First-principles data

Compound  Symmetry  Case  Method  Remark  Surface energy per unit area [J m-2]
(001) monoclinic EuSnI4 surface  #4  -  r2SCAN  perhaps lowered by a distortion  0.17
(151) orthorhombic LaAg2Bi2 surface  #63  -  r²SCAN+rVV10  -  0.84
CoBe3  I4/mmm  (101) surface  r2SCAN  -  2.66
(013) orthorhombic Hf6TcFe5 surface  #71  spin polarization neglected  r2SCAN  -  2.86